ZnInAlTe3Se (P1) by r²SCAN+rVV10 => electron effective mass 0.44 electron masses
Sr2GaCmO5 (Fmmm) by DFT (r2SCAN) => electron effective mass 0.49 electron masses
Rb2NaGaO3 (C2/m) by DFT (r2SCAN) => electron effective mass 0.39 electron masses
Ba2VO4 (P21/c) by r²SCAN+U => electron effective mass 6.10 electron masses
SnPO4 (C2/m) by DFT (r2SCAN) => electron effective mass 0.52 electron masses
Hg3(SeO4)(TeO3)2 (P21) by r²SCAN+rVV10 => electron effective mass 1.10 electron masses
CaMgS2 (Cmcm) by DFT (r2SCAN) => electron effective mass 0.61 electron masses
CsCmTe4 (P4/nbm) by r²SCAN+rVV10 => electron effective mass 0.78 electron masses
BaYAgS3 (P21/m) by r²SCAN+rVV10 => electron effective mass 0.50 electron masses
Na3La2ScSe6 (C2/m) by r²SCAN+rVV10 => electron effective mass 0.71 electron masses
FePoBr6 (P-1) by r²SCAN+U+rVV10 => electron effective mass 1.10 electron masses
KNaZnP2O7 (P21/c) by DFT (r2SCAN) => electron effective mass 0.53 electron masses
Cd2TeS (R3m) by r²SCAN+rVV10 => electron effective mass 0.13 electron masses
NaAgMnBr4 (Imma) by r²SCAN+U+rVV10 => electron effective mass 0.35 electron masses
NiIrF6 (R-3) by r²SCAN+U => electron effective mass 18.00 electron masses
BaSr2(BO3)2 (C2/m) by DFT (r2SCAN) => electron effective mass 0.68 electron masses
(O2)PbF5 (P-1) by r²SCAN+rVV10 => electron effective mass 16.00 electron masses
gibbsite Al(OH)3 (P21/c) by r²SCAN+rVV10 => electron effective mass 0.47 electron masses
hexagonal Dy(OH)3 by DFT (r2SCAN) => electron effective mass 0.59 electron masses
Cs3LiNp3S8 (R-3m) by r²SCAN+rVV10 => electron effective mass 41.00 electron masses
NaRh(CO3)2 (R-3) by DFT (r2SCAN) => electron effective mass 6.70 electron masses
C18H46Cl2N2O2Si2 (P-1) by r²SCAN+rVV10 => electron effective mass 1.30 electron masses
Na3Tm2ScO6 (C2/m) by DFT (r2SCAN) => electron effective mass 1.10 electron masses
C9H13N5O6 (P-1) by r²SCAN+rVV10 => electron effective mass 5.90 electron masses
Cu2CoCrO4 (P-3m1) by r²SCAN+U => electron effective mass 1.40 electron masses
Li2AgBiF6 (R3) by DFT (r2SCAN) => electron effective mass 0.85 electron masses
KSmSeS (R3m) by r²SCAN+rVV10 => electron effective mass 0.54 electron masses
CH7N9 (P21/c) by r²SCAN+rVV10 => electron effective mass 10.00 electron masses
Ta(NH3)3F5 (P21/c) by r²SCAN+rVV10 => electron effective mass 14.00 electron masses
Cu3(TeO3)Cl3 (P-1) by DFT (r2SCAN) => electron effective mass 9.20 electron masses
Li5Ni3Co2O10 (P-1) by r²SCAN+U => electron effective mass 2.70 electron masses
LiP (P212121) by DFT (r2SCAN) => electron effective mass 0.72 electron masses